First-principles data

1. Nb8N9 [I-4m2]: DFT-r2SCAN theoretical band gap Eg 0.00 eV